Task: estimate the r2SCAN+rVV10 result for a 4-atom Ta cluster on bare CoSi2(111), ending in a Si-Co-Si trilayer (energetically preferred 3D or upright adsorption geometry).
Answer: shortest Ta-Ta internuclear distance in the cluster 2.65 Å, d_min(Si_surf) 2.53 Å, net Bader charge of the cluster 2.62 e, sum of the Hirshfeld spin moments of the cluster atoms 2.2 μ_B and adhesion energy relative to the free cluster frozen in its supported geometry (positive = bound) 16.72 eV